{"compound": "the gas-phase reaction W(NtBu)2(OiPr)2 → W(NtBu)2(OiPr) + OiPr", "method": "a collision-limit estimate on ωB97M-V//PBE0-D3(BJ)", "remark": "not checked against measurements", "log₁₀ of the upper-bound high-pressure-limit rate coefficient in s⁻¹ at 200 °C": -25.5, "log₁₀ of the upper-bound high-pressure-limit rate coefficient in s⁻¹ at 300 °C": -17.3, "log₁₀ of the upper-bound high-pressure-limit rate coefficient in s⁻¹ at 400 °C": -11.5}
{"compound": "the gas-phase reaction CuCp(NCMe) → CuCp + MeCN", "system": "NCMe: acetonitrile", "method": "a collision-limit estimate on ωB97M-V//PBE0-D3(BJ)", "remark": "not checked against measurements; unsure, as CCSD(T) disagrees", "log₁₀ of the upper-bound high-pressure-limit rate coefficient in s⁻¹ at 200 °C": 2.9, "log₁₀ of the upper-bound high-pressure-limit rate coefficient in s⁻¹ at 300 °C": 5.5, "log₁₀ of the upper-bound high-pressure-limit rate coefficient in s⁻¹ at 400 °C": 7.3}
{"compound": "gas-phase reaction BF2(OH) → BF2 + OH", "method": "a collision-limit estimate on CCSD(T)//PBE0-D3(BJ)", "remark": "not checked against measurements", "log₁₀ of the upper-bound high-pressure-limit rate coefficient in s⁻¹ at 200 °C": -51.0, "log₁₀ of the upper-bound high-pressure-limit rate coefficient in s⁻¹ at 300 °C": -39.0, "log₁₀ of the upper-bound high-pressure-limit rate coefficient in s⁻¹ at 400 °C": -30.5}
{"compound": "gas-phase reaction SiCl2(OH2) → SiCl2 + H2O", "method": "a collision-limit estimate on CCSD(T)//PBE0-D3(BJ)", "remark": "not checked against measurements", "log₁₀ of the upper-bound high-pressure-limit rate coefficient in s⁻¹ at 200 °C": 12.5}